When a (010)-oriented InTi₃N surface (C2/m) (4.1 Å thick) is calculated with DFT-PBEsol, the WF is 3.74 eV.
When a (110)-oriented MoWNbTa surface (P4mm) (9.0 Å thick) is calculated with vdW-DF-C09, the WF is 4.39 eV.
When the (010) surface of MgLa2Co2 (Immm) (5.7 Å film) is calculated with DFT-PBEsol, the WF is 3.56 eV.
We ran DFT-r2SCAN on a (010)-oriented AgOF surface (C2/m) (7.2 Å thick) (remark: doubtful: the cell's symmetry or starting geometry may have kept it from a lower structure) and found that its WF is 5.40 eV.